According to LAK on r2SCAN geometries, an O atom (bonded to 1 In, 1 Ga and 1 Zn; 2.76 Å from the defect) at an O vacancy holding one H (charge -1; as H on metal; the missing O was bonded to 2 In and 1 Ga; nearest metals Zn at 1.5 Å, In at 1.9 Å, Zn at 2.1 Å, Zn at 2.6 Å and Ga at 3.0 Å) in amorphous InGaZnO4 (cooled at 270 K/ps) (remark: such values missed their lab check; a learned potential made the glass; metals trap two of the electrons, and in HSE06 such forms are almost never as stable as charge +1; includes a lasting rearrangement of the glass) has a quadrupole coupling C_Q of ¹⁷O of 5.82 MHz. According to LAK on r2SCAN geometries, an O atom (bonded to 1 Ga and 3 Zn; 2.98 Å from the defect) at interstitial H (charge -1; as H on metal; nearest metals Zn at 1.7 Å, In at 2.0 Å, Zn at 2.4 Å, Ga at 3.2 Å and In at 3.2 Å) in amorphous indium gallium zinc oxide with an atomic ratio of In:Ga:Zn = 4:2:3 (remark: such values missed their lab check; a learned potential made the glass; usually not the lowest form at this charge) has a quadrupole coupling C_Q of ¹⁷O of -1.49 MHz.